Simulation summary

FKO$_6$Te$_3$ (R$\bar{3}$), neutral missing fluorine atom, supercell size: 44 atoms, reference: pure elements
functional: SevenNet-l3i5 (machine-learned potential)
energy of formation: 3.4 eV

MoS$_6$SnW, neutral missing sulfur atom (next to 1 Mo and 2 Sn) in a sheet, supercell size: 27 atoms, reference: pure elements
functional: LAK
remark: doubtful: it includes the strain energy of another functional's geometry
energy of formation: 1.0 eV

BBa$_2$Pd$_6$Sb (C2/m), neutral native boron interstitial, supercell size: 30 atoms, reference: pure elements
functional: PET-OMat-S (machine-learned potential)
remark: doubtful
energy of formation: 0.8 eV

Y6PSe3S2 (C2/m), neutral N interstitial, 36-atom cell, from the pure elements
functional: PET-OMAD-S (machine-learned potential)
energy of formation: 0.1 eV

Al$_5$CaNiPd (Imm2), neutral missing calcium atom, supercell size: 32 atoms, reference: pure elements
functional: GGA-PBEsol
energy of formation: 3.6 eV

YSO (Cmce), neutral S vacancy, 36-atom cell, from the pure elements
functional: SevenNet-l3i5 (machine-learned potential)
energy of formation: 0.0 eV

CaRh$_3$Sn$_2$ (P6mm), neutral tin on the rhodium site, supercell size: 36 atoms, reference: pure elements
functional: r²SCAN
remark: doubtful
energy of formation: 1.2 eV

FH$_{11}$Sc$_4$ (Cm), neutral oxygen at an interstitial site, supercell size: 32 atoms, reference: pure elements
functional: LDA
remark: doubtful: it includes the strain energy of another functional's geometry
energy of formation: -3.9 eV

In$_4$Rh$_3$ (R$\bar{3}$m), neutral native indium interstitial, 28-site supercell, μ_Rh at the Rh-rich limit
functional: r²SCAN
energy of formation: 1.8 eV

intermetallic Zr2MoRh (P4/mmm), neutral Mo vacancy, 32-site supercell, all Δμ = 0 relative to the elemental phases
functional: MACE-MPA-0 (machine-learned potential)
energy of formation: 1.4 eV

La4BiTe7 (P-4m2), neutral La vacancy (next to 9 Te), 24-atom cell, from the pure elements
functional: r²SCAN
energy of formation: 6.1 eV

S$_2$SeTe$_2$Zn$_5$ (Cm), neutral native selenium interstitial, supercell size: 30 atoms, reference: pure elements
functional: GGA-PBEsol
energy of formation: 1.9 eV

IrMgO$_6$Zn$_2$ (R3), neutral hydrogen at an interstitial site, supercell size: 40 atoms, reference: pure elements
functional: r²SCAN
energy of formation: -1.2 eV

TiW2NbO8 (Pmmm), neutral W vacancy (site 2 of 2), 36-atom cell, from the pure elements
functional: GGA-PBEsol
energy of formation: 0.0 eV

Nb$_4$Si$_3$Ta (C2/c), neutral missing niobium atom, supercell size: 32 atoms, reference: pure elements
functional: HSE06
remark: doubtful: it includes the strain energy of another functional's geometry
energy of formation: 3.8 eV

Pb$_4$SnTe$_6$Zn (P1), neutral lead on the tellurium site (next to 6 Pb), supercell size: 36 atoms, reference: pure elements
functional: HSE06
remark: doubtful: it includes the strain energy of another functional's geometry
energy of formation: 2.4 eV

As$_5$PY$_6$ (C2/m), neutral missing arsenic atom (site 1 of 3), supercell size: 36 atoms, reference: pure elements
functional: GGA-PBEsol
energy of formation: 3.3 eV

BiSb2GaTe6 (Cm), neutral Te vacancy (site 5 of 6), 30-atom cell, from the pure elements
functional: vdW-DF2
remark: doubtful: it includes the strain energy of another functional's geometry
energy of formation: 0.8 eV

Ge$_6$Mo$_2$Ti (C222), neutral titanium on the germanium site (next to 5 Ge, 2 Mo and 3 Ti), supercell size: 36 atoms, reference: pure elements
functional: GGA-PBEsol
energy of formation: 0.0 eV

Ba$_4$Bi$_2$O (P2$_1$/m), neutral hydrogen at an interstitial site, supercell size: 28 atoms, reference: pure elements
functional: MACE-MPA-0 (machine-learned potential)
energy of formation: -0.2 eV

MgVO2 (C2/m), neutral V vacancy, 32-atom cell, from the pure elements
functional: GGA-PBEsol
energy of formation: -1.5 eV

CaInLaSn (F$\bar{4}$3m), neutral native tin interstitial, supercell size: 32 atoms, reference: pure elements
functional: GGA-PBEsol
remark: doubtful
energy of formation: 1.2 eV

Zr2Cu2GeSiP2 (P-4m2), neutral P-on-Cu antisite (site 2 of 2), 32-atom cell, from the pure elements
functional: GGA-PBEsol
energy of formation: 2.7 eV

Zn6S3Se2Te (Cm), neutral Te interstitial, 36-atom cell, from the pure elements
functional: HSE06
energy of formation: 3.2 eV

S$_4$Se$_4$VW$_3$ (P3m1), neutral missing sulfur atom (site 2 of 4), supercell size: 36 atoms, reference: pure elements
functional: rVV10
energy of formation: 1.8 eV

Al$_3$AsPSb (C222$_1$), neutral native phosphorus interstitial, supercell size: 24 atoms, reference: pure elements
functional: PET-MAD-S 1.6 (machine-learned potential)
energy of formation: 2.6 eV

RbHg2F5 (Immm), neutral Rb vacancy, 32-atom cell, from the pure elements
functional: r²SCAN
energy of formation: 6.2 eV

Cs2SrSn2Se4 (C2/m), neutral Sn-on-Se antisite (7-fold site), 27-atom cell, from the pure elements
functional: r²SCAN+D3(BJ)-ATM
energy of formation: 3.6 eV

Al$_6$CoGe$_2$ (P31m), neutral missing aluminum atom (10-fold site), supercell size: 27 atoms, reference: pure elements
functional: HSE06
remark: doubtful: it includes the strain energy of another functional's geometry
energy of formation: 1.4 eV

As$_3$Ga$_2$In$_3$Sb$_2$ (I$\bar{4}$m2), neutral missing indium atom (next to 4 As), supercell size: 30 atoms, reference: pure elements
functional: r²SCAN+D4
energy of formation: 3.5 eV

InMgPt$_2$ (I4/mmm), neutral missing magnesium atom, supercell size: 32 atoms, reference: pure elements
functional: r²SCAN
remark: doubtful
energy of formation: 1.7 eV

InPd$_{12}$Zr$_3$ (P4/mmm), neutral missing zirconium atom (site 2 of 2), supercell size: 32 atoms, reference: pure elements
functional: SG4
remark: doubtful: it includes the strain energy of another functional's geometry
energy of formation: 5.7 eV